monoclinic Ga₄Al₂Sb₂PN₃ [Pm, No. 6] was studied in GGA-PBE, where its D(E) averaged from about 0.4 eV below to about 0.4 eV above EF equals 0.221 states/eV per atom.

rhombohedral Au₅Cu [R32, No. 155] was studied in GGA-PBE, where its D(E) averaged from about 0.2 eV below to about 0.2 eV above EF equals 0.319 states/eV per atom.

hexagonal Ti₆InSb [P6̄m2, No. 187] (P = 7.5 GPa) was studied in GGA-PBE, where its cell volume per atom equals 16.9 Å³ per atom.

Ba2TiNbO6 [P4/mmm] was studied in GGA-PBEsol, where its E_f equals -3.11 eV/atom.